Sc2GaAlN4 [C2/m], at 4 GPa / GGA-PBEsol / atomic volume 9.8 Å3/atom